First-principles data

Crystal  System  Theory  Remark  Adsorption energy (negative if bound) [eV]
NH2 on a free-standing MoSe2 monolayer  associative (non-dissociative) adsorption at 0.66 nm⁻²  RPBE-D3//r2SCAN+rVV10  not checked against measurements  -0.24